With DFT (r2SCAN), we obtain for TaRuPd2 [P4/mmm] a formation energy from the elements of -0.35 eV/atom.

Calculations on NaNb$_{6}$Se$_{8}$ [P-3] with DFT (r2SCAN) yield a formation energy from the elements of -1.04 eV/atom.

With r2SCAN+U, we obtain for Bi$_{16}$MgNi$_{7}$O$_{48}$ [C2/m] a formation energy from the elements of -1.12 eV/atom.

With hybrid DFT (HSE06), we obtain for lanthanum phosphate [P2$_{1}$/c] a formation energy from the elements of -3.19 eV/atom. When LaPO4 (P21/c) is measured, the formation enthalpy is -1912.5 kJ/mol (monoclinic, 298 K).

With DFT (r2SCAN), we obtain for SrPd$_{3}$Zn$_{2}$ [P6/mmm] a formation energy from the elements of -0.68 eV/atom.

Calculations on potassium hexafluoroyttrate [P2$_{1}$/c] with DFT (r2SCAN) yield a formation energy from the elements of -3.59 eV/atom.

With DFT (r2SCAN), we obtain for Mn$_{2}$FeCo [F-43m] a formation energy from the elements of 0.04 eV/atom.

With DFT (r2SCAN), we obtain for Ba2Ag4Cd5 [Fmmm] a formation energy from the elements of -0.23 eV/atom.

Calculations on Ti$_{3}$GeC [Cmcm] with DFT (r2SCAN) yield a formation energy from the elements of -0.86 eV/atom.

With DFT (r2SCAN), we obtain for manganese disilicide [P4/mmm] (nonmagnetic calculation) a formation energy from the elements of -0.16 eV/atom.

With r2SCAN+rVV10, we obtain for ordered Mg$_{0.5}$Zn$_{0.5}$S [Pna2$_{1}$] a formation energy from the elements of -1.30 eV/atom.

With DFT (r2SCAN), we obtain for CaCu5-type YCu$_{5}$ a formation energy from the elements of -0.19 eV/atom.

Calculations on HfSb [Cmcm] with DFT (r2SCAN) yield a formation energy from the elements of -0.62 eV/atom.

With DFT (r2SCAN), we obtain for HfRuB$_{2}$ [Pnma] a formation energy from the elements of -0.78 eV/atom.

Calculations on Ti$_{4}$GaN$_{2}$ [P6$_{3}$/mmc] with DFT (r2SCAN) yield a formation energy from the elements of -1.35 eV/atom.

With DFT (r2SCAN), we obtain for Hf$_{4}$NbC$_{5}$ [R-3m] a formation energy from the elements of -1.02 eV/atom.

Calculations on Tl$_{2}$TeO$_{2}$F$_{4}$ [C2/m] with HSE06+D3 yield a formation energy from the elements of -1.65 eV/atom.

Calculations on Mo13O33 [C2] with hybrid DFT (HSE06) yield a formation energy from the elements of -1.86 eV/atom.

With r2SCAN+U, we obtain for Li2FeScSi4O12 [C2] a formation energy from the elements of -2.97 eV/atom.

Calculations on CaMnZr$_{2}$O$_{6}$ [R3] with r2SCAN+U yield a formation energy from the elements of -3.36 eV/atom.

Calculations on Ag$_{2}$IrO$_{4}$ [C2/m] with DFT (r2SCAN) yield a formation energy from the elements of -0.50 eV/atom.

Calculations on Al5Se8 [F-43m] with DFT (r2SCAN) yield a formation energy from the elements of -0.88 eV/atom.

With DFT (r2SCAN), we obtain for Nb$_{2}$Ga$_{3}$ [Fdd2] a formation energy from the elements of -0.35 eV/atom.

Calculations on indium(III) chloride [P6$_{3}$/mmc] with r2SCAN+rVV10 yield a formation energy from the elements of -1.30 eV/atom. In experiments on InCl3 (C2/m), the formation enthalpy is -537 kJ/mol (298 K).